r2SCAN on HSE06 geometries gives the Si–Ta complex (Si_{Hf}–Ta_{Hf}) in HfO2 (Pca21) (charge -2, spin 1/2, about C1 symmetry, nucleus: O with 3 Hf at 2.09 to 2.25 Å and 1 Ta at 2.21 Å, 2.21 Å from the atom with the most spin) (remark: the electron may be partly the host's own; in a test radical the isotropic part was over 25% off the all-electron value) a Fermi contact hyperfine coupling a_iso of ¹⁷O of -3.34 MHz and an anisotropic ¹⁷O hyperfine coupling constant b (A∥ = a + 2b) of -3.81 MHz.

PBEsol on HSE06 geometries predicts that a Rh interstitial (Rh_{i}) in sapphire (Al2O3) (charge +2, spin 1/2, about Ci symmetry, nucleus: O with 4 Al at 1.85 to 1.98 Å, 4.67 Å from the atom with the most spin, mean of 2 alike) has a Fermi contact hyperfine coupling a_iso of ¹⁷O of -4.63 MHz, an anisotropic ¹⁷O hyperfine coupling constant b (A∥ = a + 2b) of -0.94 MHz, a ¹⁷O quadrupole coupling constant of 2.13 MHz and a spin-up minus spin-down electron count in the atom's Voronoi cell of 0.006 electrons.

PBEsol on HSE06 geometries gives the N–Sr complex (N_{O}–Sr_{Hf}) in HfZrO4 (Pc) (polar orthorhombic phase, Hf and Zr in alternate (001) planes, charge 0, spin 1/2, on the O site with 2 Hf and 1 Zr at a mean 2.11 Å, about C1 symmetry, nucleus: O with 1 N at 1.38 Å, 2 Zr at 2.26 to 2.35 Å and 2 Hf at 2.37 to 2.64 Å, 1.38 Å from the atom with the most spin) a Fermi contact hyperfine coupling a_iso of ¹⁷O of -6.34 MHz, an anisotropic ¹⁷O hyperfine coupling constant b (A∥ = a + 2b) of -27.6 MHz, a ¹⁷O quadrupole coupling constant of -10.6 MHz and a spin-up minus spin-down electron count in the atom's Voronoi cell of 0.162 electrons.

PBEsol on HSE06 geometries predicts that the Ge–Mg complex (Ge_{Zr}–Mg_{Zr}) in monoclinic ZrO2 (P21/c) (charge -1, spin 1/2, about C1 symmetry, nucleus: O with 3 Zr at 2.12 to 2.16 Å and 1 O at 2.14 Å, 2.14 Å from the atom with the most spin) (remark: this charge is never the stable one) has a Fermi contact hyperfine coupling a_iso of ¹⁷O of -50.3 MHz, an anisotropic ¹⁷O hyperfine coupling constant b (A∥ = a + 2b) of -63.3 MHz, a ¹⁷O quadrupole coupling constant of -5.22 MHz and a spin-up minus spin-down electron count in the atom's Voronoi cell of 0.400 electrons.